According to ωB97M-V//PBE0-D3(BJ), the gas-phase reaction BBr3(PMe3) → BBr3 + PMe3 (remark: this method missed its lab check) has a reaction enthalpy for bond cleavage at 298 K of 145.8 kJ/mol, a reaction Gibbs energy, ΔrG, at T = 298 K and p = 1 bar of 95 kJ/mol, a reaction Gibbs energy, ΔrG, at T = 500 K and p = 1 bar of 59 kJ/mol and a reaction Gibbs energy, ΔrG, at T = 700 K and p = 1 bar of 23 kJ/mol.
According to HSE06 ΔSCF on r²SCAN+rVV10 geometries, a C atom (in C3H7Cl2Si; bonded to 2 H, C and Si) of reacted Si(nPr)Cl3 (split into C3H7Cl2Si (on O) and Cl (on Si)) on dehydrated a-SiO2 surface carrying free OH groups (1.4 per nm²) alongside strained, exposed Si atoms (coverage 0.69 per nm²) (remark: not checked against measurements; one small patch, and a learned potential made the glass; the surface is metastable, as it has a lower form; other products may be lower) has a core-level C 1s binding-energy shift (relative to C bonded to 2 H, C and Si in gaseous Si(nPr)Cl3) of -0.50 eV.
According to PW6B95-D3(BJ)//ωB97X-D3(BJ), the gas-phase reaction Si(CH3)2(N(CH3)2)2 + SiH(OSiH3)3 → SiH(CH3)2(N(CH3)2) + Si(OSiH3)3(N(CH3)2) (second reactant: a molecular model of a hydride; surface modeled: silica) (remark: not checked against measurements) has a ΔH‡ (298 K, singlet path, vs. separated reactants) of 88.2 kJ/mol.
At the LC-ωPBE-D3(BJ)/SMD//B3LYP-D4 level, the aqueous cleavage of the Si-Si bond of Si(OSiH3)3-SiH3 (a cluster model of silicon under its native oxide) by water (3 further explicit waters, in pure water, an alternative to the lowest path found, associative path) (remark: this method missed its lab check) shows a Gibbs energy of activation at 25 °C taken as the largest increase from the reactants or any preceding minimum of 128.9 kJ/mol.
At the HSE06 ΔSCF on r²SCAN+rVV10 geometries level, an F atom (bonded to Hf of the surface; accepting an H bond from O) of reacted F2 (split into 2 × F (on Hf)) on HfO2 (amorphous, 6.7 surface OH per nm²) (coverage 0.84 per nm²) (remark: not checked against measurements; one small patch, and a learned potential made the glass; other products may be lower) shows a F 1s core-electron binding energy shift (ΔCEBE) relative to F bound to F in an isolated F2 molecule of -7.55 eV.
According to scalar-relativistic LDA, a pair of neutral Mg and Al atoms in vacuum (lowest electronic state found, relative to the separate atoms) (remark: not checked against measurements) has a potential energy of interaction with the atoms 1.4 Å apart of 11.91 eV, a potential energy of interaction with the atoms 1.5 Å apart of 8.932 eV, a potential energy of interaction with the atoms 1.6 Å apart of 6.631 eV, a potential energy of interaction with the atoms 1.8 Å apart of 3.496 eV, a potential energy of interaction with the atoms 2 Å apart of 1.475 eV and a potential energy of interaction with the atoms 2.2 Å apart of 0.245 eV.
At the RPBE//rev-vdW-DF2 level, the elementary step CCHCHCC(C)O* + * → CHCHCC(C)O* + C* on Ir(211) (remark: not checked against measurements) shows a ΔE_rxn (species adsorbed separately) of 0.10 eV.
According to r²SCAN ΔSCF, a vacancy of Sn next to interstitial H in alpha-SnO [P4/nmm] (charge -1, atom: O with 3 Sn at 2.10 to 2.13 Å, 2.5 Å from the defect) (remark: such values missed their lab check) has an O 1s BE shift vs. pristine crystal of -0.59 eV, an initial-state contribution to the O 1s core-level shift relative to the perfect crystal of -0.75 eV and a screening contribution to the O 1s binding-energy shift with respect to the pristine crystal of 0.16 eV.
At the DFT (r2SCAN) level, TaN [P-6m2] shows a formation energy per atom of -1.3 eV per atom. In the lab, TaN (phase not stated) shows a formation enthalpy of -58.2 kcal/mol, or -1.26 eV/atom (298 K).
According to DD-r²SCAN, fluorine incorporated on the oxygen sublattice (F_O) in cubic Sc2O3 (in its lowest form at each charge) (remark: not checked against measurements) has a relaxation volume (charge state -1, electron reservoir at the VBM) of 6.9 Å³, a defect relaxation volume in charge state -1 at EF = E_CBM of 5.6 Å³, a biaxial strain coefficient of the defect formation energy ((001) plane, tensile positive), lowest value over all orientations, charge state -1, Fermi energy at the valence-band edge of -102 meV/%, a maximum dE_f/dε over defect orientations for biaxial tensile strain in the (001) plane, q = -1, EF at the VBM of -84 meV/%, a dE_f/dε for uniaxial stress ∥ [110] (ε > 0 in tension, q = -1, EF = E_VBM, min. over orientations) of -56 meV/% and a strain coefficient of the formation energy (tension positive) for uniaxial loading along [110] with free lateral relaxation, most positive over orientations, charge -1, Fermi level at EV of -11 meV/%.
At the r²SCAN (VASP) level, boron occupying the silicon site at a fault with the (4,1) stacking sequence on the (0001) plane of SiC [P63mc, No. 186] (4H polytype, Zhdanov numbers counted towards the Si face, charge -1) (remark: not checked against measurements; uncertain by about 0.005 eV from the potential step across the fault) shows a segregation energy (on the site nearest the fault plane, negative if bound, from the bulk's hexagonal site, from the side of the polar fault on which the guest's energy is lower) of -0.014 eV and a segregation energy (on the lowest site near the fault, negative if bound, from the bulk's hexagonal site, from the side of the polar fault on which the guest's energy is lower) of -0.054 eV.
According to rev-vdW-DF2, Ni(Me-amd)2 adsorbed on Al/Ni-terminated NiAl(110) precovered with 4.9 CN per nm² (1.64 nm² cell, Me-amd: N,N'-dimethylacetamidinate) (remark: this method missed its lab check on clean surfaces; it binds differently on the clean surface) has a ΔE_ads relative to the clean surface (positive = weaker adsorption) of 0.19 eV.
At the ωB97M(2) with measured sublimation enthalpies level, the reaction Ru(MeCp)2(g) + 32/3 H2(g) → Ru(s) + 19/6 C2H4(g) + 17/3 CH4(g) (remark: the same calculation in ωB97M-V missed its lab check) shows a ΔHr at 298 K of -4.05 eV.
According to transition-state theory with Eckart tunneling on PW6B95-D3(BJ)//ωB97X-D3(BJ), the homogeneous gas-phase protolytic reaction between ZrCl4 and N2H4 producing Zr(NH2NH)Cl3 and HCl (remark: the same calculation in ωB97M-V missed its lab check on rates) has a log10 of the high-pressure-limit rate constant (cm³ molecule⁻¹ s⁻¹) at 100 °C of -16.1, a log10 of the high-pressure-limit rate constant (cm³ molecule⁻¹ s⁻¹) at 200 °C of -15.5, a log10 of the high-pressure-limit rate constant (cm³ molecule⁻¹ s⁻¹) at 300 °C of -15.0 and a log10 of the high-pressure-limit rate constant (cm³ molecule⁻¹ s⁻¹) at 400 °C of -14.7.
At the r²SCAN+rVV10 level, the band of the bend of SiH bonded to three Si (2 modes per cell) at the reacting site before the step SiH2Cl* → SiH* + HCl(g) (at two bonded surface atoms (Ge-SiH2Cl and Ge-H)) on otherwise H-covered Si(110) (1.3 nm² cell) (remark: not checked against measurements; this method's intensities are noisy on Si and Ge, and weak ones by twofold or more) shows an IR intensity per cell with the field normal to the surface of 1.7 km/mol.
According to DFT (r2SCAN), an In atom (bonded to 5 O; 3.78 Å from the defect) at an O vacancy holding two H (charge 0; as two H on metals; the missing O was bonded to 2 In and 1 Ga; nearest metals In at 1.8 Å, Ga at 2.1 Å, In at 2.4 Å, Ga at 3.1 Å and Zn at 3.4 Å) in amorphous 3:1:2 indium-gallium-zinc oxide (remark: not checked against measurements; a learned potential made the glass; includes a lasting rearrangement of the glass; with the core hole its sign may differ) has an In 1s binding energy shift in the initial-state approximation, relative to the In mean in the pristine film of 0.33 eV and an initial-state In 1s core-level binding energy shift relative to the same atom in the defect-free structure of 0.15 eV.
At the DFT (r2SCAN) level, an O atom (bonded to 1 In and 2 Ga; 3.71 Å from the defect) at an O vacancy (charge +2; the missing O was bonded to 1 In and 3 Ga; nearest metals In at 2.0 Å, Ga at 2.2 Å, Ga at 2.4 Å, Ga at 2.8 Å and Ga at 3.3 Å) in amorphous indium gallium oxide with an atomic In:Ga ratio of 1:5 (remark: not checked against measurements; a learned potential made the glass; includes a lasting rearrangement of the glass; without the cell's charged background, about 0.2 eV higher per unit of positive charge; with the core hole its sign may differ) shows an O 1s binding energy shift in the initial-state approximation, relative to the O mean in the pristine film of 1.06 eV and an initial-state O 1s core-level binding energy shift relative to the same atom in the defect-free structure of 0.44 eV.
At the rev-vdW-DF2//r²SCAN+rVV10 level, the reaction MoCl5 → MoCl4* + Cl* at a full inhibitor layer of aniline (bound by aniline + OH* → C6H6N* + H2O; 2.7 per nm²), less one molecule per cell, on amorphous TiO2 with 4.1 OH per nm² (1.46 nm² cell) (remark: not checked against measurements; one patch of a glass that a learned potential made) shows a transition-state energy referenced to the reactants at infinite separation of -0.49 eV, a reaction barrier from the adsorbed state of 1.06 eV, a shift of the transition-state energy by the inhibitor, inhibited less uninhibited surface, each at its best site of 0.62 eV and an E(adsorbed products) − E(separated reactants) of -1.09 eV.
According to DLPNO-CCSD(T)/CBS//B3LYP-D4 plus ωB97M-V/SMD solvation, the aqueous cleavage of the Si-H bond of Si(NH2)3-H (a cluster model of hydrogen-rich nitride or polysilazane) by OH⁻ (3 further explicit waters, etchant at 1 mol/L, associative path) (remark: this method missed its lab check; the change with temperature is unreliable) has a base-10 logarithm of the per-bond Eyring rate in s⁻¹ at 80 °C and an etchant concentration of 1 mol L⁻¹ of 1.1.
According to hybrid DFT (HSE06), the P21/c monoclinic phase of ZrO2 with Ga dopants on 12.5% of cation sites and Ta co-dopants on 12.5% (stress-free, one quasi-random Zr24Ga4Ta4O64 cell) has a direction-averaged clamped-strain static permittivity of 20.3, a lowest principal clamped static permittivity ε^S of 17.3, a median principal value of the static relative permittivity tensor, constant strain of 20.9 and a maximum principal static dielectric constant, strain-clamped of 22.9.
At the r²SCAN+rVV10 level, wurtzite AlN with Er on 4.17% of the cation sites (stress-free, one quasi-random Al46Er2N48 cell) shows an open-circuit longitudinal sound velocity along the c axis of 10.27 km/s.
At the LAK level, γ-Ni3Mo (with the a axis shorter than b) (remark: not checked against measurements) shows a G/A (ballistic) across (111) of 0.686 ×10¹⁵ S/m² and an average Sharvin conductance per unit area over all plane orientations of 0.721 ×10¹⁵ S/m².
At the PBE0-D3(BJ)/SMD//B3LYP-D4 with 12 explicit outer waters level, the acid–base equilibrium [Mn(C2H3N3)(H2O)5]²⁺ ⇌ H⁺ + [Mn(C2H2N3)(H2O)5]⁺ in aqueous medium (ligand, in any protonation state: 1,2,4-triazole) (remark: the same calculation in ωB97M-V/SMD missed its lab check; the method's mean absolute error on like measurements is 2.2 log units) shows a pKa value at 25 °C of 7.6.
According to r²SCAN on HSE06 geometries, titanium incorporated on the silicon sublattice (Ti_Si) in β-Si3N4 (charge -2, spin 1, about Cs symmetry, nucleus: Ti with 5 N at 1.96 to 2.67 Å, part of the defect and with the most spin) has a Voronoi spin population of the atom of 1.399 electrons.